formula  symmetry  case  theory  substitution energy [eV]
Cu2HgSnS2Se2  C2  sulfur-site bromine, 1 out of 8  r2SCAN+D3(BJ)  0.59